Simulation summary

Calculations on AsSe2 in C2/m with r2SCAN+rVV10 shifted to the HSE06 gap yield an index of refraction at 589 nm for light polarized perpendicular to the ab-plane of 3.71, an index of refraction for b-polarized light (589 nm) of 5.45 and an index of refraction along a at a wavelength of 589 nm of 5.90.
Calculations on C₁₅H₁₃ClN₂S in #2 with r2SCAN+rVV10 yield an energy spacing of the two uppermost valence bands of 0.05 eV.
When K3SmGa3B12S12I (P6322) is measured, the optical gap is 2.35 eV (diffuse reflectance). With HSE06 hybrid DFT, we obtain for K₃SmGa₃B₁₂S₁₂I in #182 (remark: 4f levels left out) a calculated smallest valence-to-conduction band separation at the same k-point of 3.45 eV, a calculated electronic band gap E_g with SOC included of 3.44 eV and a calculated direct gap E_g,dir with spin-orbit coupling included of 3.44 eV.
Calculations on the lead cerium fluoride PbCeF₆ in #13 with r2SCAN shifted to the HSE06 gap yield a direct absorption edge (α = 1 μm⁻¹) of 3.38 eV, a calculated offset of the absorption onset above the band gap of 0.15 eV, a direct absorption edge (α = 10 μm⁻¹) of 3.54 eV, a coefficient of direct absorption for 589 nm light of 0.00 per μm and a maximum theoretical PV efficiency for a 0.5-micrometer-thick absorber (direct absorption only) of 1.8 %.